Simulation summary

vdW-DF-cx predicts that Mg2MoWSe8 in C2, No. 5 (remark: doubtful: the cell and its end members may not have kept one structure) has an enthalpy of mixing ΔH_mix from the C2/c end members MgWSe4 and MgMoSe4 of -0.263 meV per atom.